First-principles data

| compound | space group | functional | shear modulus [GPa] | Young's modulus [GPa] |
|---|---|---|---|---|
| Nd2MgTiO6 (neodymium magnesium titanate) | P21/c | DFT (r2SCAN) | 92 | 234 |